First-principles data

We ran r2SCAN+D4 on Hg3ZnSeTe3 [Pmm2] and found that its energy of formation is -0.28 eV/atom. We ran GGA-PBEsol on ordered Sr1.5Ca0.5MgSe3 [C2, No. 5] and found that its energy of formation is -1.74 eV/atom. When Y2GaSi2 [Immm, No. 71] is calculated with r2SCAN+D3(BJ)-ATM, the energy of formation is -0.79 eV/atom. We ran WC on CoCuAl2 [Fm-3m, No. 225] and found that its energy of formation is -0.37 eV/atom. When BiSb3Se6 [Pmn2_1, No. 31] is calculated with r2SCAN+D3(BJ), the energy of formation is -0.32 eV/atom. When PSeCl [P3m1, No. 156] is calculated with rVV10, the energy of formation is -0.29 eV/atom. We ran HSE on Co3PdMn4 [Im-3m] (remark: doubtful) and found that its energy of formation is -0.21 eV/atom. We ran rev-vdW-DF2 on ZrCuPdAl [F-43m] (remark: doubtful: it includes the strain energy of another functional's geometry) and found that its energy of formation is -0.60 eV/atom. When In2GaBi3 [I-4m2, No. 119] is calculated with GGA-PBEsol, the energy of formation is 0.06 eV/atom. When RbAsS2 [Cc, No. 9] is calculated with TPSS (remark: doubtful: it includes the strain energy of another functional's geometry), the energy of formation is -0.66 eV/atom. When Mo6RuAlC4 [P-6m2, No. 187] is calculated with LAK (remark: doubtful: it includes the strain energy of another functional's geometry), the energy of formation is 0.04 eV/atom. We ran LDA on NiGaGe [P4/nmm, No. 129] (remark: doubtful: it includes the strain energy of another functional's geometry) and found that its energy of formation is -0.28 eV/atom. We ran rVV10 on HfSe2I2 [C2/m, No. 12] and found that its energy of formation is -1.00 eV/atom. When AgCuCl6 [P312, No. 149] is calculated with HSE, the energy of formation is -0.02 eV/atom. When NaSbO2 [C2/c] is calculated with GGA-PBEsol, the energy of formation is -1.52 eV/atom. We ran GGA-PBEsol on ZrPtZnIn [F-43m] and found that its energy of formation is -0.58 eV/atom. When LaTlO3 [P6_3/mmc, No. 194] is calculated with GAM (remark: doubtful: it includes the strain energy of another functional's geometry), the energy of formation is -1.84 eV/atom. When SnSi2O6 [Ima2, No. 46] is calculated with GGA-PBEsol, the energy of formation is -2.33 eV/atom. We ran r2SCAN-L on AlIrZn2 [I-4m2, No. 119] and found that its energy of formation is -0.40 eV/atom. When FeRhNi [I4mm, No. 107] is calculated with RPA@PBEsol (remark: doubtful: it includes the strain energy of another functional's geometry), the energy of formation is 0.00 eV/atom. In the lab, GeSe (Pnma) shows a formation enthalpy of -50.3 kJ/mol (298.15 K, fluorine combustion calorimetry). We ran optPBE-vdW on γ-germanium monoselenide [P6_3mc, No. 186] and found that its energy of formation is -0.26 eV/atom. When Hg2SbI2 [P-1, No. 2] is calculated with rev-vdW-DF2 (remark: doubtful: it includes the strain energy of another functional's geometry), the energy of formation is -0.36 eV/atom. We ran r²SCAN on Hf3Ge3N8 [R-3m, No. 166] (remark: doubtful) and found that its energy of formation is -0.81 eV/atom. We ran GGA-PBEsol on ordered Ge0.75Si0.25C [Pm, No. 6] and found that its energy of formation is 0.76 eV/atom. We ran r2SCAN+rVV10 on ZnIn2SnP4 [I-42m, No. 121] and found that its energy of formation is -0.30 eV/atom. We ran r²SCAN on SrMg2Pt [R3m] and found that its energy of formation is -0.54 eV/atom. We ran LDA on iron orthoniobate [Cmmm, No. 65] (remark: not the ground state; doubtful: it includes the strain energy of another functional's geometry) and found that its energy of formation is -2.29 eV/atom. We ran r²SCAN on Ba2PdH4 [I4/mmm, No. 139] and found that its energy of formation is -0.62 eV/atom. We ran r²SCAN on TiAu2Sn [P4/mmm, No. 123] and found that its energy of formation is -0.25 eV/atom. We ran GGA-PBEsol on Sc4As3S [Cmmm, No. 65] and found that its energy of formation is -1.59 eV/atom. When ReIr5 [Cmmm, No. 65] is calculated with r2SCAN+SOC, the energy of formation is -0.10 eV/atom. We ran r2SCAN+rVV10 on ordered W0.5Mo0.5Te0.5SSe0.5 [Pm, No. 6] and found that its energy of formation is -0.72 eV/atom.